Calculations on scandium incorporated on the silicon sublattice neighboring scandium incorporated on the silicon sublattice (Sc_Si–Sc_Si) in 4H-silicon carbide (4H polytype, charge -1, spin 1/2, on the quasi-cubic site of Si and the quasi-cubic site of Si, about C1 symmetry, nucleus: C with 4 Si at 1.89 to 1.92 Å, 3.04 Å from the atom with the most spin) with DD-PBE0 on HSE06 geometries yield an isotropic ¹³C hyperfine coupling constant of 4.33 MHz, a dipolar part of the ¹³C hyperfine interaction, (A∥ − A_iso)/2 of 4.55 MHz and a net unpaired spin inside the atomic Voronoi polyhedron of 0.040 electrons.
Calculations on mercury on a lattice site (Hg_C) in diamond (carbon) (charge 0, spin 1, about C2v symmetry, nucleus: C with 4 C at 1.50 to 1.57 Å, 1.5 Å from the atom with the most spin, mean of 2 alike) with PBEsol on HSE06 geometries yield an isotropic ¹³C hyperfine coupling constant of -4.90 MHz, a dipolar part of the ¹³C hyperfine interaction, (A∥ − A_iso)/2 of 0.90 MHz and a net unpaired spin inside the atomic Voronoi polyhedron of 0.016 electrons.